* zinc-blende GaBi (F-43m), (110) surface, 11.2 Å film: PBEsol surface energy 0.4 J/m2
* ZnCl2 (P42/nmc), two-dimensional crystal, 1-layer-thick film: r2SCAN+D3(BJ) VBM depth below vacuum 8.1 eV
* InBP2 (R3m), neutral H interstitial (H_i), 28-site supercell, all Δμ = 0 relative to the elemental phases: LDA (remark: doubtful: it includes the strain energy of another functional's geometry) formation energy E_f -0.6 eV
* GaAlAs2 (R3m), (11-20) facet, 10.0 Å thick layer: HSE06 calculated direct gap Eg,dir 1.916 eV
* TaNb3N4O4 (Cm): MACE-MPA-0 (machine-learned potential) mean atomic volume 14 Å3/atom
* PtSiSe2TeS (Cm), two-dimensional crystal, 1-layer-thick film: PBE+D3(BJ) mean nearest-neighbour distance 2.433 angstrom, geometric thickness (center to center of the outermost atoms) 2.937 angstrom, length of lattice vector a 3.586 angstrom, b-axis lattice constant 6.228 angstrom
* α-Si3N4, C substitutional on N (C_N) (site 4 of 4), substitution level 1/16: PBE (remark: doubtful: it includes the strain energy of another functional's geometry) substitution energy E_sub 3.6 eV
* SnCuO2, Ga substituting for Cu in a sheet, 11.1% Ga: PBE geometric thickness (center to center of the outermost atoms) 1.542 angstrom, mean distance between the dopant and its 4 nearest neighbours 1.925 angstrom, relative change in area per atom 1.183 %
* Zn6MoWN8 (Pm): rev-vdW-DF2 mean atomic volume 12 Å3/atom
* Zr3Si3N8 (R3), neutral vacant N site (Va_N) (next to 1 Si), 28-site supercell, all Δμ = 0 relative to the elemental phases: SevenNet-l3i5 (machine-learned potential) formation energy E_f 3.3 eV
* alpha-Fe, (110) facet, 5.9 Å thick layer: PBEsol mean nearest-neighbour distance 2.412 angstrom, extent of the slab's atomic coordinates along the surface normal 3.983 angstrom, closest atom–atom distance 2.412 angstrom
* Ta5NbN3 (Cm): PBE near-Fermi-level density of states (DOS, window half-width ≈ 0.4 eV) 0.382 states/eV per atom, mixing enthalpy with respect to P-31m Nb2N and P-31m Ta2N -2.759 meV per atom
* SiGe (C2/c), (001) facet, slab thickness 9.6 Å, H-passivated: PBEsol surface formation energy with respect to the bulk and H2 molecules 0.274 J/m2
* Si5C7 (Cm): LDA (remark: doubtful: it includes the strain energy of another functional's geometry) heat of formation 0.4 eV per atom
* SnGe7 (P-43m), neutral O interstitial (O_i), 32-atom simulation cell, Ge-rich chemical potentials: r2SCAN (remark: doubtful: it includes the strain energy of another functional's geometry) formation energy E_f -1.7 eV
* CdZnSeTe (P1), Cu substitutional on Zn (Cu_Zn) (next to 1 Se and 3 Te), substitution level 1/6: r2SCAN substitution energy E_sub 1.3 eV
* fluorite SrF2 (Fm-3m), (110) surface, 10.0 Å film: PBE surface energy 0.7 J/m2; vs experiment: SrF2 (fluorite, Fm-3m): surface energy = 0.26 J/m² (controlled cleavage)
* PtNiSi (P3m1), (11-20) facet, 7.8 Å thick layer: RPBE near-Fermi-level density of states (DOS, window half-width ≈ 0.2 eV) 0.567 states/eV per atom
* Si2CGe (P-4m2), As substitutional on Ge (As_Ge), substitution level 1/8: LDA near-Fermi-level density of states (DOS, window half-width ≈ 0.4 eV) 0.160 states/eV per atom
* MgSiN2 (R-3m), Li substitutional on Mg (Li_Mg), substitution level 1/7: r2SCAN length of lattice vector a 2.821 angstrom, length of lattice vector c 14.48 angstrom, mean distance between the dopant and its 6 nearest neighbours 2.163 angstrom, relative change in mean atomic volume -0.668 %
* CdZnO2 (R3m), (11-20) facet, 5.0 Å thick layer: PBEsol E_vac − E_CBM 4.7 eV
* wurtzite BP (P63mc), neutral P on the B site (P_B), supercell size: 36 atoms: PBE+D4 calculated max. energy gap near EF 0.830 eV, calculated energy gap between occupied and unoccupied states 0.000 eV; vs experiment: undoped BP (phase not stated): band gap = 2.1 eV (indirect, approximate)
* wurtzite AlN, (10-10) facet, 10.8 Å thick layer: PBEsol mean nearest-neighbour distance 1.840 angstrom, extent of the slab's atomic coordinates along the surface normal 8.902 angstrom, closest atom–atom distance 1.770 angstrom
* hexagonal InGaO3, (10-10) facet, 5.7 Å thick layer: PBEsol surface energy 1.0 J/m2